ZrPdAg intermetallic (space group No. 107)
functional: DFT (PBEsol)
elastic constant C13: 106.7 GPa
elastic constant C33: 253.0 GPa
elastic constant C44: 63.00 GPa
Drude plasma energy (mean over directions): 4.123 eV
Drude plasma energy (in the basal plane): 4.298 eV
Drude plasma energy (along c): 3.749 eV

NbPt3 intermetallic (space group No. 123)
functional: BEEF-vdW
elastic constant C13: 155.6 GPa
elastic constant C33: 324.4 GPa
elastic constant C44: 91.64 GPa
Poisson's ratio (Hill average): 0.326
longitudinal speed of sound in a polycrystal: 4.296 km/s
transverse speed of sound in a polycrystal: 2.184 km/s